Simulation summary

r2SCAN meta-GGA run on Zr4C3Te2 (P-3m1, no. 164) finished: magnetic moment = 0.00 μB per atom
r2SCAN meta-GGA run on CaBiO(PO4) (P2_1/c, no. 14) finished: volume = 14.8 Å³ per atom
a model fitted to full electron-phonon transport (PBEsol, on bands fitted to HSE06's, with spin-orbit coupling) run on ZnBeTe2 (I-42d, no. 122), carriers: holes finished: best power factor with holes, as a mean over directions, by a model fitted to full matrix elements = 16 μW/(cm K²)
r²SCAN+rVV10 run on KGaTi2O6 (C2/c, no. 15) finished: magnetic moment = 0.00 μB per atom
r2SCAN meta-GGA run on Ca5Au2Sb (I4/mcm) finished: largest atomic moment = 0.02 μB, magnetisation = 0.02 T, size of the spin polarisation at Fermi level = 18 %
GGA-PBEsol run on La3SnN (R-3m, no. 166) finished: formation energy = -1.03 eV per atom
r2SCAN meta-GGA run on TbSnGe (Cmcm, no. 63) (remark: 4f moments left out) finished: magnetic moment = 0.00 μB per atom
r2SCAN meta-GGA run on YAsTe (P4/nmm, no. 129) finished: formation energy = -1.31 eV per atom
r²SCAN+U run on nickel germanate (Imma, no. 74) finished: shear modulus = 86 GPa, Young's modulus = 224 GPa
r²SCANh run on Tl2Mg15Be15S32 (P-4, no. 81) finished: volume = 18.7 Å³ per atom
r2SCAN meta-GGA run on Zr3Zn3N (Fd-3m, no. 227) finished: shear modulus = 87 GPa, Young's modulus = 216 GPa
r2SCAN meta-GGA run on TmAlO3 (Pnma), (100) surface finished: surface energy = 1.78 J/m²
r2SCAN meta-GGA run on Cu3Sn4 (C2/m, no. 12) finished: magnetic moment = 0.00 μB per atom
r2SCAN meta-GGA run on KPb3SnV3O12 (P-3) finished: formation energy = -2.13 eV per atom
r2SCAN meta-GGA run on ScFeCo (Imma), (101) surface finished: surface energy = 2.19 J/m²
GGA-PBEsol run on K2ReO3 (Immm, no. 71) finished: magnetic moment = 0.00 μB per atom